- TaNbW₂S₈ [P3m1], Liᵢ× center, 36-atom supercell, referenced to the pure elements: rVV10 formation energy -1.10 eV
- GeSi₅ [P2/c], (001) face, 4.1 Å layer with hydrogen surface passivation: sX-LDA electron affinity 3.03 eV
- K₅AuBi₂ [R3̄m], V_K× center (next to 6 Bi and 8 K), 32-atom supercell, referenced to the pure elements: DFT-LDA (remark: doubtful: it includes the strain energy of another functional's geometry) formation energy 1.20 eV
- Zr₂VCo₃ [P6₃/mmc], (101̄0) face, slab thickness = 13.0 Å: HSEsol (remark: doubtful: it includes the strain energy of another functional's geometry) surface energy 2.62 J/m²
- Y₃Ag₃Si₂Ge [P6̄2m], (101̄0) face, slab thickness = 12.1 Å: vdW-DF work function 2.50 eV
- Ti₆GeSi₂ [P6̄2m]: hybrid DFT (HSE06) theoretical band gap 0.00 eV
- Y₃IrPd₂Al₃ [P6̄2m], (101̄0) face, slab thickness = 12.1 Å: HISS density of states within about 0.2 eV of the Fermi level 0.546 states/eV per atom
- Sr3HfGe2O9 [P-3m1], Bi substituting for Ge, 1 in 6: DD-r²SCANH theoretical widest gap near the Fermi level 2.440 eV, theoretical gap between filled and empty levels 1.614 eV, net spin moment of the cell 1 μB, largest spin moment on one atom 0.189 μB
- Ge₂AlTaO₆ [R3], free-standing 2D crystal, N = 2 layers: mTASK (remark: doubtful) electron affinity 2.51 eV
- CaYAl2Si2 [C2/m]: DFT-LDA density of states within about 0.4 eV of the Fermi level 0.406 states/eV per atom
- TaNb2Se3 [R32]: DFT (r2SCAN) density of states within about 0.4 eV of the Fermi level 0.654 states/eV per atom, shear modulus (Hill average) 84.44 GPa, Young's modulus (Hill average) 216.1 GPa, Poisson's ratio (Hill average) 0.280, longitudinal speed of sound in a polycrystal 5.416 km/s, transverse speed of sound in a polycrystal 2.995 km/s
- Ga₄AlP₅ [R3m]: DFT (PBEsol) (remark: without LO-TO splitting) highest zone-center phonon 450 cm⁻¹
- Ba4Sr4Ca5 [I4/m], (101) surface, 16.5 Å film: hybrid DFT (HSE06) work function 2.56 eV
- stannite copper zinc germanium sulfide, Cl_S center, doped with 5% chlorine: DFT (r2SCAN) net spin moment of the cell 1 μB, largest spin moment on one atom 0.196 μB
- SrGd2Al2O7 [I4/mmm]: DFT (r2SCAN) largest spin moment on one atom 6.920 μB
- LiCa₂NSe [P4/mmm], O_N center, sublattice concentration 1/8: hybrid DFT (HSE06) theoretical widest gap near the Fermi level 1.750 eV, theoretical gap between filled and empty levels 0.000 eV
- Cd3HgS2Te2 [P3m1]: DFT (PBEsol) shear modulus (Hill average) 14.06 GPa, Young's modulus (Hill average) 38.45 GPa, elastic constant C11 67.72 GPa, elastic constant C12 40.19 GPa, elastic constant C13 34.27 GPa, elastic constant C33 80.52 GPa
- CsBeBr3 [R3m], neutral Br vacancy, 35-atom cell: RS-DDH theoretical gap between filled and empty levels 3.781 eV, net spin moment of the cell 1 μB, largest spin moment on one atom 0.166 μB
- In₇PAs₄Sb₂ [R3m], V_Sb× center (site 1 of 2), 42-atom supercell: DFT (r2SCAN) mean outward shift of the defect site's first shell of neighbours -0.401 Å, largest shift of a host atom 0.651 Å
- Ca₂CuGe₂ [C2/m], (010) face, slab thickness = 4.3 Å: hybrid DFT (HSE06) density of states within about 0.2 eV of the Fermi level 0.545 states/eV per atom
- Ti₂CAs [R3̄m]: DFT (PBEsol) volume 13.1 Å³ per atom
- PtNi₈ [I4/mmm], (100) face, slab thickness = 7.5 Å: HSEsol theoretical band gap 0.00 eV
- rubidium calcium chloride (RbCaCl₃) [P4/mbm], (100) face, slab thickness = 11.1 Å: hybrid DFT (HSE06) theoretical smallest direct gap 6.119 eV
- Sc2HfS4 [Cmmm]: DFT (r2SCAN) density of states within about 0.4 eV of the Fermi level 0.421 states/eV per atom
- BaAg₃Sb₂ [P1̄]: DFT (PBEsol) density of states within about 0.4 eV of the Fermi level 0.240 states/eV per atom
- CaMg₃Mo₄O₁₆ [C2]: DFT (r2SCAN) density 4.575 g/cm³, mean distance to the nearest neighbour 1.868 Å, lattice constant a 9.581 Å, lattice constant b 11.49 Å, lattice constant c 6.846 Å, β of the conventional cell 133.5 °
- Hf3MnN [Cmcm], neutral N vacancy, 30-atom cell, from the pure elements: r²SCAN+rVV10 formation energy 4.09 eV
- Be16PO15 [Cm]: DFT (r2SCAN) largest spin moment on one atom 0.310 μB
- Pd₄Te₅S₃ [P3m1], V_Te× center (site 2 of 5), 36-atom supercell: r²SCAN+rVV10 mean outward shift of the defect site's first shell of neighbours -0.203 Å, largest shift of a host atom 0.319 Å
- magnesium orthovanadate (Mg₃V₂O₈) [Cmce], Cr_Mg center (site 1 of 2), sublattice concentration 1/6: hybrid DFT (HSE06) (remark: doubtful: differences from other cells or methods may come from unequal k-meshes, smearings or other settings) largest spin moment on one atom 2.789 μB
- Sc₆IrCo₅ [Cmmm], (010) face, slab thickness = 6.6 Å: DFT (PBEsol) (remark: doubtful) magnetic moment 0.00 μB per atom
- Hf₂ZrS₃Se₃ [P31m], free-standing 2D crystal, N = 3 layers: r²SCAN+D3(BJ) hole mass (harmonic mean over directions) 0.235 m_e